Simulation summary

Within HSE06 hybrid DFT, a defect pair of a Ti substitutional on Hf and an Al substitutional on Hf in ferroelectric orthorhombic HfO₂ (charge 0, spin 1/2, about C1 symmetry, nucleus: Hf with 7 O at 2.05 to 2.29 Å, 3.57 Å from the atom with the most spin) (remark: a lower, rearranged state exists; the electron may be partly the host's own; the isotropic part lacks core polarization) is found to have an isotropic ¹⁷⁷Hf hyperfine coupling a of -7.58 MHz and an axial ¹⁷⁷Hf hyperfine coupling b (A∥ = a + 2b) of 0.35 MHz.
One impact of a neutral 25 eV Ar atom on α-quartz SiO₂(0001) with 9.7 geminal silanols per nm², Cl-substituted at 6.3 OH sites per nm² (normal incidence, aimed 0.1 Å from the highest Si atom, on a line passing 1.97 Å from Cl 2.7 Å above the top and 1.32 Å from H 1.7 Å above the top, slab at 0 K) was studied in r2SCAN meta-GGA (remark: not checked against measurements; one trajectory, not a mean; too near zero to tell its sign), where its lasting energy change (of the relaxed slab and whatever left it, at rest, over the untouched slab and the free projectile) equals 0.23 eV.
Within ωB97X-D3(BJ), the gas-phase conversion of MoOF₄ to MoO(SiHCl₂)F₃ via silylation by SiH₂Cl₂ with release of HF is found to have a reaction entropy at 298 K and 1 bar of -3.8 J/(mol K) and a zero-point contribution to the reaction enthalpy of -2.3 kJ/mol.
A surface In atom (bonded to 5 O, and to N of the adsorbate; 1.5 Å below the adsorbate-free surface's top heavy atom) beside the adsorbed product of the step O-H* + Ta(NMe2)5 → O-Ta(NMe2)4* + HNMe2 on hydroxylated bixbyite In2O3(111), with 3.4 bridging OH per nm² (coverage 0.56 per nm²) was studied in r2SCAN ΔSCF on r2SCAN+rVV10 geometries (remark: its lab check passed, but had no case like this; its calibration, in a metal, may not carry over; the product may have lower forms), where its core-level In 3d5/2 binding energy (from the vacuum level of the adsorbate-free surface, calibrated to one measured line) equals 448.38 eV.